DFT results

At the rVV10 level, a neutral I vacancy (site 1 of 6) in InAlI4 in No. 11 (24 atoms per supercell) shows a total spin moment per cell of 1 Bohr magnetons and a max. atomic spin moment m_s of 0.233 Bohr magnetons.

At the PBEsol level, vanadium incorporated on the Zn sublattice in chalcopyrite zinc tin arsenide (1 in every 8 substituted) shows a ΔE_sub of 1.3 eV.

According to MEAM (force field), TiPt2 in No. 71 has a minimum optical phonon frequency ω_min at the Γ point (imaginary modes negative) of 110.2 cm-1.

At the LC-ωPBE level, Ni incorporated on the Ir sublattice in Mg2IrInO6 in No. 146 (1 in every 4 substituted) (remark: not the ground state) shows a computed E_LUMO − E_HOMO of 0.000 eV, a total spin moment per cell of 7 Bohr magnetons and a max. atomic spin moment m_s of 1.266 Bohr magnetons.

At the rev-vdW-DF2 level, a neutral La vacancy in B2 LaIn (In-rich limit, 32-atom supercell) (remark: doubtful: it includes the strain energy of another functional's geometry) shows an energy of formation of 1.0 eV.

At the PBEsol level, the (110) face of PdCuZnAl in No. 99 (film 10.7 angstroms in thickness) shows a computed E_gap of 0.0 eV.

At the r²SCAN level, Ti6IrGe2 in P-62m shows a lattice parameter a of 7.251 Å and a c lattice constant of 3.216 Å.

According to r²SCAN, Na2MoCl4F2 in No. 12 has a ΔH_f of -2.0 eV/atom.

According to r²SCAN, Cu incorporated on the Ge sublattice in cristobalite-type germanium oxide in No. 92 (1 in every 8 substituted) has a total spin moment per cell of 3 Bohr magnetons and a max. atomic spin moment m_s of 1.109 Bohr magnetons.

According to WC, the (001) face of Mn2Pd6Ag in No. 12 (film 7.8 angstroms in thickness) (remark: not the ground state) has a workfunction of 4.8 eV.

According to BEEF-vdW, the (110) face of Ti2NiAu in No. 99 (film 6.7 angstroms in thickness) has a workfunction of 4.5 eV.

At the LAK level, Cd incorporated on the Ta sublattice in TaB (tantalum monoboride) in No. 63 (1 in every 14 substituted) shows an electronic DOS in a window of about ±0.4 eV centered on the Fermi energy of 0.214 states/eV per atom.

According to HSE06, the (11-20) surface of Mg2Au4AgAl in R-3m (6.8 Å film) has an electronic DOS in a window of about ±0.2 eV centered on the Fermi energy of 0.321 states/eV per atom.

At the vdW-DF2 level, neutral antisite Rh on the Na sublattice in NaRhSe2 in No. 166 (28 atoms per supercell) shows a total spin moment per cell of 1.998 Bohr magnetons and a max. atomic spin moment m_s of 1.142 Bohr magnetons.

At the GFN1-xTB (tight binding) level, Sn2Si5CGe6 in No. 1 shows a computed widest band gap in the vicinity of the Fermi level of 0.273 eV and a computed E_LUMO − E_HOMO of 0.273 eV.

According to rev-vdW-DF2, V3TeSe in No. 63 (remark: doubtful: it relaxed to a cell whose proportions differ from the given one's by over 8%) has an electronic DOS in a window of about ±0.4 eV centered on the Fermi energy of 0.775 states/eV per atom and a formation energy referenced to the I4/mmm phases of V3Te2 and V3Se2 of 0.947 meV/atom.

At the r²SCAN level, Pb incorporated on the Hf sublattice in zircon-type hafnium orthosilicate (1 in every 6 substituted) shows a lattice parameter a of 6.581 Å, a c lattice constant of 6.001 Å, an avg. dopant–NN distance (8 neighbors) of 2.251 Å and a ΔV_atom/V_atom of 1.384 %.

At the HSE06 level, Mn substituting for Pt in PtZn3 in Pm-3m (1 in 8) shows a ΔE_sub of 1.6 eV.

According to optB86b-vdW, Y incorporated on the Sc sublattice in ScBr2I in No. 12 (1 in every 8 substituted) (remark: doubtful: it includes the strain energy of another functional's geometry) has a ΔE_sub of -0.6 eV.

At the r²SCAN level, the (110) surface of Co4Pt3Pd2Ni in P4/mmm (3.8 Å film) shows an electronic DOS in a window of about ±0.2 eV centered on the Fermi energy of 0.948 states/eV per atom, a near-E_F spin polarization of -68.27 % and a max. atomic spin moment m_s of 2.267 Bohr magnetons.

At the r²SCAN level, Au4SiGeO6 in No. 1 (remark: doubtful: two programs disagree under PBEsol) shows a computed E_gap of 1.1 eV.

At the r²SCAN level, neutral interstitial In in Ca2CoIn8 in No. 123 (33 atoms per supercell) shows a largest host-atom relaxation distance of 0.209 Å.

At the r²SCAN level, Co incorporated on the Cu sublattice in Mg3Y2Cu in No. 166 (1 in every 4 substituted) shows an electronic DOS in a window of about ±0.4 eV centered on the Fermi energy of 0.851 states/eV per atom.

According to r²SCAN, Au substituting for Pt (site 2 of 5) in V3FePt12 in P4/mmm (8.33% Au) has an electronic DOS in a window of about ±0.4 eV centered on the Fermi energy of 0.833 states/eV per atom, a near-E_F spin polarization of 35.04 %, a total spin moment per cell of 8.755 Bohr magnetons and a max. atomic spin moment m_s of 3.595 Bohr magnetons.